Crystal; Case; Functional; Remark; Decadic logarithm of the reactive sticking coefficient at 300 °C in the absence of blocking by the layer
reaction Mo((CH3)3CN)2(N(CH3)2)2* → Mo((CH3)3CN)(N(CH3)2)2* + (CH3)3CN* on Si-terminated tetragonal MoSi2(112) precovered with 3.6 I per nm²; 1.65 nm² cell; harmonic transition-state theory on RPBE//rev-vdW-DF2; "the surface itself rearranges; may be too fast, as any rise to the separated fragments isn't counted"; -49.7